Calculated properties

crystal	symmetry	system	functional	remark	result	experiment
Al2BiO6Ti	R3	-	vdW-DF2	-	density of states N(E) averaged over approximately E_F ± 0.4 eV 0.379 states/eV per atom; spin polarization around the Fermi energy 98.43 %; largest on-site spin moment 0.876 μ_B	-
Bi4Br3Ca4IO8	Cm	-	PBEsol	-	atomic volume 20 Å3/atom	-
CaRu6P4	P-6m2	O substituting for P (9-fold site), 1 in 12	PBEsol	-	density of states N(E) averaged over approximately E_F ± 0.4 eV 0.667 states/eV per atom	-
CoCu2PbSe4	Fmm2	-	PBEsol	-	atomic volume 22 Å3/atom	-
pyrite-type ruthenium disulfide	-	-	HSE06@PBE	-	theoretical E_g 1.5 eV	band gap = 1.3 eV (pyrite, indirect, approximate, optical absorption)
HfSe3	P21/m	Cu substituting for Hf, 1 in 8	HSE06	doubtful: it includes the strain energy of another functional's geometry	substitution energy 6.0 eV	-
Hg3Se4Zn	I-42m	-	GAM	doubtful: it includes the strain energy of another functional's geometry	formation energy -0.1 eV/atom	-
(10-10) AlBa2Pt2 surface	R-3m	5.0 Å thin film	SCAN+rVV10	doubtful: the cells may differ in a second way, such as a distortion that only some of them made, so their differences needn't come from the stated change	density of states N(E) averaged over approximately E_F ± 0.2 eV 0.549 states/eV per atom	-
GaIn2PSb2	P3m1	neutral point defect Ga_P, simulation box of 24 atoms	PBEsol	doubtful: the moment doesn't fit the electron count, so bands are partly filled on this k-mesh	total spin magnetic moment of the cell 0.615 μ_B; largest on-site spin moment 0.058 μ_B	-
LaAu2Ag2	I4/mmm	(101) surface, 11.5 Å film	r2SCAN	-	density of states N(E) averaged over approximately E_F ± 0.2 eV 0.438 states/eV per atom	-
2H-molybdenum ditelluride	P63/mmc	point defect K_Mo, 1 of 8 replaced	vdW-DF-cx	doubtful: it includes the strain energy of another functional's geometry	substitution energy 3.1 eV	-
(010) CoCu2Sc3 surface	Cmmm	6.7 Å thin film	HSE12s	-	electron work function 3.7 eV	-
V4Pd	Fmmm	(100) surface, 6.1 Å film	r2SCAN	doubtful	electron work function 3.9 eV	-
(010) NiO2Sb surface	C2221	8.4 Å thin film	HSE06	-	density of states N(E) averaged over approximately E_F ± 0.2 eV 0.039 states/eV per atom; spin polarization around the Fermi energy -53.46 %; largest on-site spin moment 1.167 μ_B	-
Ir2TaTi5	P-4m2	point defect Ni_Ir, 1 of 8 replaced	HSE06	-	substitution energy 2.1 eV	-
MgMoPt6	P4/mmm	neutral point defect Mo_Pt (next to 4 Mg and 8 Pt), relative to the pure elements, supercell of 32 atoms	PET-OMAD-S (machine-learned potential)	-	E_f 1.2 eV	-